Computed values

At the r2SCAN meta-GGA level, the 14 O atoms (those within 4 Å of the defect) at interstitial H (charge -1; as H on metal; nearest metals In at 1.8 Å, In at 1.9 Å, Ga at 3.1 Å, Ga at 3.3 Å and In at 3.3 Å) in non-crystalline In–Ga–Zn oxide with [In]:[Ga]:[Zn] = 10:1:1 (remark: not checked against measurements; a learned potential made the glass; usually not the lowest form at this charge; includes a lasting rearrangement of the glass; without the cell's charged background, about 0.2 eV higher per unit of positive charge) shows an initial-state contribution to the mean oxygen 1s binding-energy shift from the same atoms in the absence of the defect of -0.02 eV.